First-principles data

crystal; case; method; remark; result
amorphous 10:1:1 indium-gallium-zinc oxide; "O atom (neighbours In at 2.13 Å (which has 5 O), In at 2.14 Å (5 O), In at 2.29 Å (5 O), In at 2.29 Å (5 O); 2.79 Å from the defect) at an O vacancy (charge +2; the missing O was bonded to 3 In and 1 Zn; nearest metals In at 2.0 Å, Zn at 2.2 Å, In at 2.2 Å, In at 2.9 Å and Zn at 3.1 Å), 1 eV broadening, energy scale calibrated to ZnO's measured peak"; r²SCAN with a full core hole; "such values missed their lab check; a learned potential made the glass; includes a lasting rearrangement of the glass"; "onset of the O K-edge absorption (where the cross-section reaches 0.25 Mb) 531.69 eV; centroid of the O K-edge absorption (over 528 to 548 eV) 538.13 eV; peak energy of the O K-edge absorption (1st of 2 peaks) 533.2 eV; peak energy of the O K-edge absorption (2nd of 2 peaks) 536.6 eV"
amorphous In-Ga-Zn oxide (In:Ga:Zn = 1:1:4); O atom (neighbours Ga at 1.87 Å (which has 4 O), Ga at 1.91 Å (5 O), Zn at 2.02 Å (4 O)), defect-free, quenched sample 6, 1 eV broadening, energy scale calibrated to ZnO's measured peak; r²SCAN with half a core hole; "such values missed their lab check; a learned potential made the glass"; "onset of the O K-edge absorption (where the cross-section reaches 0.25 Mb) 532.47 eV; centroid of the O K-edge absorption (over 528 to 548 eV) 538.86 eV; peak energy of the O K-edge absorption (1st of 3 peaks) 535.9 eV; peak energy of the O K-edge absorption (2nd of 3 peaks) 537.6 eV; peak energy of the O K-edge absorption (3rd of 3 peaks) 540.5 eV"
amorphous In-Ga-Zn oxide (In:Ga:Zn = 3:2:1); "O atom (neighbours In at 2.01 Å (which has 5 O), In at 2.11 Å (5 O), In at 2.19 Å (5 O); 2.63 Å from the defect) at an O vacancy (charge +2; the missing O was bonded to 3 In and 1 Ga; nearest metals In at 2.3 Å, In at 2.4 Å, Ga at 2.4 Å, In at 2.5 Å and Ga at 3.7 Å), 1 eV broadening, energy scale calibrated to ZnO's measured peak"; r²SCAN with half a core hole; "such values missed their lab check; a learned potential made the glass"; "onset of the O K-edge absorption (where the cross-section reaches 0.25 Mb) 530.40 eV; centroid of the O K-edge absorption (over 528 to 548 eV) 538.35 eV; peak energy of the O K-edge absorption (1st of 2 peaks) 532.8 eV; peak energy of the O K-edge absorption (2nd of 2 peaks) 539.7 eV"
amorphous In-Zn oxide (In:Zn = 5:1); O atom (neighbours In at 2.09 Å (which has 5 O), In at 2.09 Å (6 O), In at 2.11 Å (6 O)), defect-free, quenched sample 6, 1 eV broadening, energy scale calibrated to ZnO's measured peak; LAK with a full core hole on r²SCAN geometries; "such values missed their lab check; a learned potential made the glass"; "onset of the O K-edge absorption (where the cross-section reaches 0.25 Mb) 531.48 eV; centroid of the O K-edge absorption (over 528 to 548 eV) 538.44 eV; peak energy of the O K-edge absorption (1st of 3 peaks) 533.3 eV; peak energy of the O K-edge absorption (2nd of 3 peaks) 537.1 eV; peak energy of the O K-edge absorption (3rd of 3 peaks) 546.6 eV"
amorphous In-Zn oxide (In:Zn = 1:5); O atom (neighbours Zn at 1.96 Å (which has 4 O), Zn at 1.99 Å (4 O), In at 2.12 Å (5 O), Zn at 2.19 Å (5 O)), defect-free, quenched sample 1, rearranged to a lower form, 1 eV broadening, energy scale calibrated to ZnO's measured peak; r²SCAN with a full core hole; "such values missed their lab check; a learned potential made the glass"; "onset of the O K-edge absorption (where the cross-section reaches 0.25 Mb) 531.42 eV; centroid of the O K-edge absorption (over 528 to 548 eV) 538.34 eV; peak energy of the O K-edge absorption (1st of 3 peaks) 534.2 eV; peak energy of the O K-edge absorption (2nd of 3 peaks) 538.1 eV; peak energy of the O K-edge absorption (3rd of 3 peaks) 546.9 eV"
amorphous Ga-Zn oxide (Ga:Zn = 2:1); O atom (neighbours Zn at 1.85 Å (which has 4 O), Ga at 1.86 Å (4 O), Ga at 1.88 Å (4 O)), defect-free, quenched sample 8, 1 eV broadening, energy scale calibrated to ZnO's measured peak; LAK with a full core hole on r²SCAN geometries; "such values missed their lab check; a learned potential made the glass"; "onset of the O K-edge absorption (where the cross-section reaches 0.25 Mb) 532.55 eV; centroid of the O K-edge absorption (over 528 to 548 eV) 538.80 eV; peak energy of the O K-edge absorption (1st of 3 peaks) 534.1 eV; peak energy of the O K-edge absorption (2nd of 3 peaks) 536.9 eV; peak energy of the O K-edge absorption (3rd of 3 peaks) 544.7 eV"
amorphous InGaZnO4 of low density (5.53 g/cm³); "O atom (neighbours Ga at 1.81 Å (which has 4 O), In at 2.11 Å (6 O), In at 2.34 Å (5 O); 3.36 Å from the defect) at an O vacancy (charge +2; the missing O was bonded to 1 Ga and 2 Zn; nearest metals Zn at 2.3 Å, Ga at 2.3 Å, Ga at 3.0 Å, Zn at 3.2 Å and Ga at 3.8 Å), 1 eV broadening, energy scale calibrated to ZnO's measured peak"; r²SCAN with half a core hole; "such values missed their lab check; a learned potential made the glass; includes a lasting rearrangement of the glass"; "onset of the O K-edge absorption (where the cross-section reaches 0.25 Mb) 531.52 eV; centroid of the O K-edge absorption (over 528 to 548 eV) 538.50 eV; peak energy of the O K-edge absorption (1st of 3 peaks) 533.4 eV; peak energy of the O K-edge absorption (2nd of 3 peaks) 537.5 eV; peak energy of the O K-edge absorption (3rd of 3 peaks) 543.6 eV"
amorphous In-Ga-Zn oxide (In:Ga:Zn = 2:3:1); "O atom (of a hydroxyl; neighbours Ga at 2.02 Å (which has 5 O), Ga at 2.06 Å (5 O), Zn at 2.06 Å (5 O); H at 0.985 Å; 0.98 Å from the defect) at interstitial H (charge +1; as a hydroxyl; nearest metals Ga at 2.6 Å, Zn at 2.6 Å, Ga at 2.6 Å, Ga at 2.9 Å and Ga at 3.3 Å), 1 eV broadening, energy scale calibrated to ZnO's measured peak"; r²SCAN with a full core hole; "such values missed their lab check; a learned potential made the glass"; "onset of the O K-edge absorption (where the cross-section reaches 0.25 Mb) 534.11 eV; centroid of the O K-edge absorption (over 528 to 548 eV) 539.93 eV; peak energy of the O K-edge absorption (1st of 3 peaks) 536.5 eV; peak energy of the O K-edge absorption (2nd of 3 peaks) 542.9 eV; peak energy of the O K-edge absorption (3rd of 3 peaks) 546.7 eV"